compound	symmetry	case	theory	remark	surface energy [J/m2]
(100) Ca3PdZn8 surface	C2/m	film 13.1 angstroms in thickness	r2SCAN meta-GGA	-	0.87
(001) Ti3W surface	Cmcm	film 8.8 angstroms in thickness	DFT (PBEsol)	-	2.17
Co3Zn	P4/mmm	(110) surface, 3.6 Å film	r2SCAN meta-GGA	-	2.04
PdNi4	C2/m	(100) surface, 3.6 Å film	rMS-RPBEl	doubtful: it includes the strain energy of another functional's geometry	2.01
(100) La6ZnIn surface	I4/mmm	film 13.2 angstroms in thickness	r2SCAN meta-GGA	-	0.69
(010) Sr2AgAl surface	P21/m	film 4.7 angstroms in thickness	r2SCAN+SOC	-	0.62
(11-20) ordered Sr0.5Ca0.5AuZn surface	P-3m1	film 11.3 angstroms in thickness	DFT-LDA	doubtful: it includes the strain energy of another functional's geometry	1.22
(110) Zr4FeCu3 surface	P4/mmm	film 9.0 angstroms in thickness	PET-OMat-S (machine-learned potential)	-	1.44
(11-20) AuCuSn2 surface	R-3	film 7.3 angstroms in thickness	PET-MAD-S 1.6 (machine-learned potential)	-	0.76
RbSb	P21/c	(010) surface, 14.3 Å film	HSE06 hybrid DFT	doubtful: it includes the strain energy of another functional's geometry	0.36
(100) NiTaO4 surface	I41md	film 9.8 angstroms in thickness	r2SCAN meta-GGA	-	0.91
(110) Rb2NaRuF6 surface	Fm-3m	film 12.0 angstroms in thickness	r2SCAN meta-GGA	doubtful: the reference from which the result counts may be unsound	0.34
(010) ordered In0.25Al0.75As0.25Sb0.75 surface	Cm	film 6.5 angstroms in thickness	DFT (PBEsol)	-	0.59
YAuBi2	P4/nmm	(100) surface, 9.2 Å film	optB86b-vdW	doubtful: it includes the strain energy of another functional's geometry	0.86
(11-20) TlCdInBr6 surface	P312	film 10.5 angstroms in thickness	r2SCAN meta-GGA	-	0.15
(100) Zr2PdGe2 surface	P4/mbm	film 9.9 angstroms in thickness	r2SCAN+D3(BJ)-ATM	-	2.07
(001) Ru4Ni surface	Immm	film 6.5 angstroms in thickness	vdW-DF-cx	doubtful: it includes the strain energy of another functional's geometry	3.37
(100) ordered Sr0.5Ca0.5CrO4 surface	I-4m2	film 7.4 angstroms in thickness	HSEsol	doubtful: it includes the strain energy of another functional's geometry	0.30
(10-10) Zr3Au3Cu2 surface	P-62m	film 5.9 angstroms in thickness	DFT (PBEsol)	-	2.18
(10-10) Mg4NiAu2 surface	R-3m	film 3.9 angstroms in thickness	DFT (PBEsol)	-	1.13
PtAu2	P-3m1	(11-20) surface, 4.3 Å film	DFT (PBEsol)	-	1.68
(100) PbSnSe2 surface	Cmmm	film 10.6 angstroms in thickness	DFT (PBEsol)	doubtful	0.40
(010) ScWO4 surface	Cmmm	film 13.9 angstroms in thickness	r2SCAN meta-GGA	-	0.76
Ag2GeSSe2	Cmc21	(010) surface, 3.6 Å film	PET-OMAD-S (machine-learned potential)	-	0.24